First-principles data

RPBE on r2SCAN geometries gives a recoil event initiated on the tungsten sublattice of tungsten disulphide (WS2) (2H, bonded to 6 S, 150 atoms at 0 K, r2SCAN+rVV10 lattice, kick [-1 0.52 0.48 0.11], 36° off bond, 0.9 Å impact parameter with the W atom 3.0 Å ahead, one run after a 35.7 eV kick) (remark: not checked against measurements) a potential energy over the perfect crystal's (at the trajectory's highest frame) of 25.63 eV.
harmonic transition-state theory on r2SCAN+rVV10//rev-vdW-DF2 predicts that the surface step SiH4* + Br* → SiH3* + HBr* on the Mo/Si-terminated (110) surface of tetragonal MoSi2 (remark: the same calculation in rev-vdW-DF2 missed its lab check on barriers) has a log10 of the forward rate constant in s⁻¹ (200 °C, per site at unit coverages) of -1.7, a log10 of the forward rate constant in s⁻¹ (300 °C, per site at unit coverages) of 1.0, a log10 of the forward rate constant in s⁻¹ (400 °C, per site at unit coverages) of 2.8 and a log10 of the backward rate constant in s⁻¹ (300 °C, per site at unit coverages) of 13.0.
HSE06-D3(BJ)//r2SCAN+rVV10 gives the reaction Br* + H* → HBr(g) (recombinative desorption) at the two atoms of the upper terrace's last dimer (Ge-Br and Ge-H) on otherwise bare Si(001)-2×1 surface with rebonded SB-type steps (4.73 nm² surface cell) (remark: r2SCAN+rVV10 missed its lab check on barriers; a structure isn't fully relaxed; no saddle was found; the steps were kept buckled, though a level form with spins is lower in some methods) an activation barrier of 2.10 eV.
DFT-HSE06 gives the point defect Os(Si) in beta-trisilicon tetranitride in P63/m, #176 (charge +2, spin 1, about Cs symmetry, nucleus: N with 2 Si at 1.76 to 1.79 Å and 1 Os at 1.86 Å, 1.86 Å from the atom with the most spin, mean of 2 alike) (remark: the ground state is unsure) an isotropic ¹⁴N hyperfine coupling a of 2.18 MHz, an axial ¹⁴N hyperfine coupling b (A∥ = a + 2b) of 4.86 MHz, a net spin on the atom (in its Voronoi cell) of 0.214 electrons, a net s spin on the atom (in its PAW sphere) of 0.004 electrons and a net p spin on the atom (in its PAW sphere) of 0.133 electrons.